Calculated properties

RPBE on rescaled r2SCAN geometries predicts that a freestanding 0.22-nm-thick (100)-oriented thin film of tantalum monocarbide (Fm-3m, no. 225) (1-atom-thick layer) (remark: not checked against measurements) has an energy per atom relative to the bulk crystal at 0 K of 1.385 eV per atom and an effective surface energy γ_eff at 0 K (excess energy per nominal area) of 2.19 J/m2.